## C8H12ClCu (P-1, #2)
r2SCAN+rVV10 results
band centre from the valence band top (filled shells, Cl 3p): -2.77 eV

## KInI2 (P4/mmm)
r2SCAN+rVV10 results
band centre from the valence band top (filled shells, I 5p): -2.70 eV